| Compound | Case | Functional | Remark | Result |
|---|---|---|---|---|
| the aqueous cleavage of the Ti-N bond of Ti(OH)3-NHTi(OH)3 (a cluster model of the oxidised surface of a nitride of Ti) by oxalic acid | 3 further explicit waters, etchant at 1 mol/L, a path on which the metal first binds the new group | PBE0-D3(BJ)/SMD//B3LYP-D4 | this method missed its lab check; the metal has fewer neighbors than in many solids, so may react far more easily than its film; the metal may hold too few waters; ωB97M-V's barriers on metals are below measured ones; forms with a further bridge, which can be much lower, were left out | largest free energy barrier at 25 °C measured from the reactants or any preceding minimum 31.3 kJ/mol; log10(k_Eyring/s⁻¹) per bond at 25 °C with 1 mol/L etchant 7.3 |
| clean GaSb(110) surface | etch step *SbH + HBr(g) → Br (on 1 Ga) + *SbH-H (HBr splitting its H-Br bond; once the site has reacted with 1 HBr), 1.58 nm² cell | transition-state theory on rev-vdW-DF2//r2SCAN+rVV10 | not checked against measurements; a barrierless path may exist | base-10 logarithm of the reaction rate in s⁻¹ per unoccupied site, starting from the gaseous reactant at 1 Torr and 250 °C 4.1; base-10 logarithm of the reaction rate in s⁻¹ per unoccupied site, starting from the gaseous reactant at 1 Torr and 600 °C 3.7; log10 of the rate constant in s⁻¹ for reaction from the adsorbed state at 25 °C 3.4; log10 of the rate constant in s⁻¹ for reaction from the adsorbed state at 250 °C 7.5; log10 of the rate constant in s⁻¹ for reaction from the adsorbed state at 600 °C 9.8 |
| the reaction CH3CH2C* → CH3CHC* + H* on Al-terminated D023-ZrAl3(110) | - | RPBE//rev-vdW-DF2 | not checked against measurements | reaction energy for separately adsorbed reactants and products 0.23 eV |
| ferroelectric orthorhombic HfO2 | Al–Al complex (Al_Hf–Al_Hf), charge -1, spin 1/2, about C1 symmetry, nucleus: Hf with 7 O at 2.05 to 2.33 Å, 3.48 Å from the atom with the most spin | PBEsol on HSE06 geometries | this charge is never the stable one; the electron may be partly the host's own; the isotropic part lacks core polarization | isotropic hyperfine coupling constant of ¹⁷⁷Hf -5.65 MHz; dipolar ¹⁷⁷Hf hyperfine coupling constant T (A∥ = a_iso + 2T) 0.30 MHz |
| gas-phase protolysis Ni(CH2CHCH2)Cp + H2O2 → Ni(OOH)Cp + CH3CHCH2 | - | CCSD(T)//ωB97X-D3(BJ) | the same calculation in ωB97M-V missed its lab check on transition metals' reaction enthalpies; a large T1 diagnostic | enthalpy of reaction at 298 K 59.9 kJ/mol |
| the reaction Al(N(CH3)2)3* → Al(N(CH3)2)2* + N(CH3)2* on Al-terminated θ-CuAl2(001) precovered with 21.9 Cu per nm² | 1.83 nm² cell | rev-vdW-DF2 | this method missed its lab check on clean surfaces' barriers; the surface itself rearranges; the layer has a lower arrangement that the search missed; the layer rearranges into a lower form than its reference; the layer is metastable | forward barrier Ea,fwd, referenced to the adsorbed reactant 0.71 eV |
| amorphous Si2N2O with NH2, OH and NH surface densities of 1.7, 3.4 and 3.4 nm⁻², respectively | etch step (*N)(*O)2SiF + HCl(g) → (*N)(*O)SiClF + *OH (HCl breaking the Si-O back bond), at the Si that starts bonded to F at 1.59, O at 1.62, O at 1.62 and N at 1.70 Å, whose 1.62 Å bond breaks, 1.18 nm² cell | r2SCAN+rVV10 | one patch of a glass that a learned potential made; one site of one small amorphous model; the surface is metastable, as it has a lower form | Hirshfeld charge at the saddle point on the Si atom taking part in the reaction 0.57 e; Hirshfeld charge at the saddle point on the Cl atom taking part in the reaction -0.23 e; Hirshfeld charge at the saddle point on the H atom taking part in the reaction 0.12 e |
| Si(100)-(2×1):F with F–Si–Si–F dimers | F atom (bonded to Si of the surface; one of 3 alike) of reacted ClF3 (split into Cl (on Si) and 3 × F (on Si)), coverage 0.85 per nm² | r2SCAN ΔSCF on r2SCAN+rVV10 geometries | not checked against measurements; other products may be lower | EB(F 1s) minus mean EB of the 3 F bonded to Cl in gaseous ClF3 -0.82 eV; initial-state contribution to the F 1s core-level shift relative to F bonded to Cl in gaseous ClF3, a mean over 3 such atoms 0.36 eV; screening contribution to the F 1s CLS with respect to F bonded to Cl in ClF3(g), averaged over 3 such reference atoms -1.18 eV |